DFT results

At the r2SCAN level, orthorhombic Ir<sub>2</sub>W (space group Pnma) shows a modulus of rigidity (G) of 209 GPa, a modulus of elasticity of 527 GPa, a negative ratio of transverse to axial strain of 0.26, a ρ<sub>calc</sub> of 21.5 g/cm3, a bulk modulus of 369 GPa and a universal elastic anisotropy (A<sub>U</sub>) of 0.03.